First-principles data

According to DFT-PBEsol, a 3-atom Pd cluster on bare RuAl(110) (lowest flat-lying form) has a shortest Pd-Pd distance in the cluster of 2.66 angstrom, a d_min(Al_surf) of 2.40 angstrom, a qB(cluster) of -1.86 e, a cluster-projected net spin moment, Hirshfeld scheme of 0.0 μB and a cluster adhesion energy referenced to the unrelaxed gas-phase cluster in its supported shape (positive means bound) of 10.65 eV.
At the r²SCAN+rVV10 level, Pd3 cluster adsorbed on clean TiC(100) (lowest-energy 2D structure, lying flat) shows a shortest Pd-Pd distance in the cluster of 2.74 angstrom, a d_min(C_surf) of 1.96 angstrom, a qB(cluster) of -0.56 e, a cluster-projected net spin moment, Hirshfeld scheme of 0.0 μB and a cluster adhesion energy referenced to the unrelaxed gas-phase cluster in its supported shape (positive means bound) of 9.06 eV.
According to r²SCAN+rVV10, a 2-atom Pd cluster on 4H-SiC(0001), with one H on each top Si atom (lowest form found, including any reaction with the surface) (remark: it reacts with the surface, and a lower structure may well be missing) has a shortest Pd-Pd distance in the cluster of 2.71 angstrom, a d_min(H_surf) of 1.68 angstrom, a qB(cluster) of -0.28 e, a cluster-projected net spin moment, Hirshfeld scheme of 0.0 μB and a cluster adhesion energy referenced to the unrelaxed gas-phase cluster in its supported shape (positive means bound) of 5.15 eV.
According to r²SCAN+rVV10, a 3-atom Pd cluster on Pt(111) (lowest flat-lying form) (remark: the program warned about an electronic state) has a shortest Pd-Pd distance in the cluster of 2.77 angstrom, a d_min(Pt_surf) of 2.61 angstrom, a qB(cluster) of 0.25 e, a cluster-projected net spin moment, Hirshfeld scheme of 0.0 μB and a cluster adhesion energy referenced to the unrelaxed gas-phase cluster in its supported shape (positive means bound) of 8.20 eV.